r²SCAN gives a neutral N interstitial in ScIn4N5 [Cm] (30-atom cell) a largest displacement of a host atom of 0.624 Å.